Calculated properties

Q: What does MACE-MPA-0 (machine-learned potential) give for Nb2V2Si3 [C2/m]?
A: The bulk modulus is 155 GPa.

Task: estimate the SevenNet-0 (machine-learned potential) result for SrAg4Zn [P-6m2].
Answer: bulk modulus 59 GPa

Q: What does PET-OMAD-S (machine-learned potential) give for PdZn4 [Immm] (lattice fixed to that of PdCu4)?
A: The bulk modulus is 227 GPa.

Q: What does HSE06 give for PdAgGa2 [P4/mmm]?
A: The bulk modulus is 103 GPa.